Calculated properties

1. [Co(C$_{5}$H$_{7}$NO$_{4}$)(H$_{2}$O)$_{3}$] species in an aqueous medium, octahedral, quartet, ligand bound by 1 amine N and 2 carboxyl O; ligand, in any protonation state: L-glutamate: B3LYP-D4/C-PCM with 12 explicit outer waters mean bond length from Co to the ligand's carboxyl O 2.115 Å, mean bond length from Co to the ligand's amine N 2.142 Å, mean bond length from Co to water 2.151 Å, number of hydrogen bonds donated to the outer waters 7, number of hydrogen bonds accepted from the outer waters 8